DFT results

1. amorphous Al2O3 with 7.2 OH per 100 Å² of surface, reaction [C5H7O2]* + Mo(NMe2)4 → NMe2* + [C5H7O2]Mo(NMe2)3* (Mo(NMe2)4 = tetrakis(dimethylamido)molybdenum) at a full inhibitor layer of acetylacetone (enol) (bound by Hacac + OH* → C5H7O2* + H2O; 3.6 per nm²), 1.11 nm² cell: HSE06-D3(BJ)//r2SCAN+rVV10 (remark: not checked against measurements; a higher saddle may lie on the way; from a constrained structure, not a true saddle; one patch of a glass that a learned potential made; the slab has a lower form) E_TS − E(separated reactants) 1.96 eV, reaction barrier from the adsorbed state 2.65 eV
2. C-substituted HfO2 with the tetragonal P42/nmc structure and an C cation fraction of 6.25%, stress-free, one quasi-random Hf30C2O64 cell: PBEsol (remark: not checked against measurements; the tetragonal cell is distorted, and is tetragonal only on average) smallest pseudocubic lattice constant 5.044 Å, intermediate axis length of the pseudocubic unit cell 5.083 Å, long-axis lattice parameter of the pseudocubic cell 5.174 Å
3. gas-phase reaction Y(vinyl)3 → Y(vinyl)2 + vinyl: ωB97M(2)//PBE0-D3(BJ) (remark: not checked against measurements) ΔH_diss(298 K) of the bond 341.4 kJ/mol
4. aqueous cleavage of the Si-N bond of Si(OH)2-NH in the ring Si(OH)2NH(SiH2NH)3 (a cluster model of silicon nitride) by HF with H3O⁺, 3 further explicit waters, etchant at 1 mol/L, its parts already together, associative path: r2SCAN-D4/SMD//B3LYP-D4 (remark: this method missed its lab check; ωB97M-V's Si-N barriers are far below those from measured etch rates) activation free energy at 25 °C (largest rise from the reactants or any earlier minimum) 25.8 kJ/mol, decadic logarithm of the Eyring–Polanyi rate per bond in s⁻¹ at 25 °C with the pre-formed etchant complex at 1 mol dm⁻³ 8.3